Calculated properties

According to rev-vdW-DF2, C2H5 adsorbed on Mo(110) precovered with 1.1 PhMe per nm² (1.75 nm² surface supercell) has a shortest bond from adsorbate C to surface Mo of 2.27 Å, a shortest bond from adsorbate H to surface Mo of 2.08 Å, a longest C-H bond length within the adsorbate of 1.16 Å and a C-C bond length within the adsorbate of 1.52 Å.